Calculated properties

gas-phase dissociative electron attachment e⁻ + SiHMe(OEt) → SiH(OEt)⁻ + CH3
functional: r2SCAN-D4//ωB97X-D3(BJ)
remark: not checked against measurements
thermochemical reaction threshold ΔE(0 K): 1.78 eV

gas-phase ion-pair formation e⁻ + SiH3(tBu) → SiH2(tBu)⁺ + H⁻ + e⁻
functional: ωB97M-V//ωB97X-D3(BJ)
remark: not checked against measurements
thermochemical reaction threshold ΔE(0 K): 9.94 eV

gas-phase dissociative ionization e⁻ + NEtMe2 → (CH3)2NCHCH3 + H⁺ + 2 e⁻, parent molecule: ethyldimethylamine
functional: r2SCAN-D4//ωB97X-D3(BJ)
thermochemical reaction threshold ΔE(0 K): 17.24 eV

gas-phase ion-pair dissociation e⁻ + CoH2 → CoH⁺ + H⁻ + e⁻
functional: PBE0-D3(BJ)//ωB97X-D3(BJ)
remark: not checked against measurements
thermochemical reaction threshold ΔE(0 K): 9.73 eV